First-principles data

r2SCAN+rVV10 run on α-cristobalite SiO2(101) with 4.9 single silanols per nm², reaction O-Si(OEt)3* + H2 → O-SiH(OEt)2* + EtOH (co-reactant's ligand exchange; following O-H* + Si(OEt)4 → O-Si(OEt)3* + EtOH; the grafted Si is bonded to one O of the surface), 1.63 nm² cell finished: vacuum-referenced highest occupied level of the unreacted slab = -7.14 eV, lowest unoccupied orbital energy of the unreacted slab on the vacuum scale = -1.09 eV, Δμz per cell at the TS relative to the surface before reaction (z along the outward normal) = 0.21 e Å